When HfZrIr2Co2Tl2 (P-4m2) is calculated with r²SCAN, the ΔEf is -0.2 eV per atom.
When AgInS2O8 (No. 12) is calculated with GGA-PBEsol, the ΔEf is -1.3 eV per atom.
When RbPtO6I (No. 149) is calculated with TM, the ΔEf is -0.8 eV per atom.
We ran optB88-vdW on ZrAu3 (No. 59) and found that its ΔEf is -0.6 eV per atom.
When Gd6TaO12 (No. 148) is calculated with r²SCAN, the ΔEf is -3.6 eV per atom.
When UCo6Ge6 (No. 191) is calculated with rVV10, the ΔEf is -0.2 eV per atom.
We ran GGA-PBEsol on NpSe2 (P4/nmm) and found that its ΔEf is -0.9 eV per atom.
When Zr3Pd4Sb2As2 (No. 121) is calculated with GGA-PBEsol, the ΔEf is -0.7 eV per atom.
We ran HSE on CeS2 (P4/nmm) (remark: doubtful: it includes the strain energy of another functional's geometry) and found that its ΔEf is -1.9 eV per atom. As measured, CeS2 (phase not stated) has a formation enthalpy of -153.9 kcal/mol (298 K).
When LaScPtFeZn4 (No. 38) is calculated with HSE (remark: doubtful), the ΔEf is -0.4 eV per atom.
When Cs3Rb2AuBiSb (No. 160) is calculated with r²SCAN, the ΔEf is -0.6 eV per atom.
We ran DFT-LDA on RbHfBr3 (No. 194) and found that its ΔEf is -1.7 eV per atom.
We ran GGA-PBEsol on Rb2SiAsP (No. 46) and found that its ΔEf is -0.5 eV per atom.
We ran GGA-PBEsol on Sb3Cl14Br (No. 87) and found that its ΔEf is -0.6 eV per atom.
When CuP2CrSe6 (No. 5) is calculated with DFT-LDA (remark: doubtful: it includes the strain energy of another functional's geometry), the ΔEf is -0.2 eV per atom.
We ran optB86b-vdW on Nb6Au7 (No. 166) (remark: doubtful: it includes the strain energy of another functional's geometry) and found that its ΔEf is 0.1 eV per atom.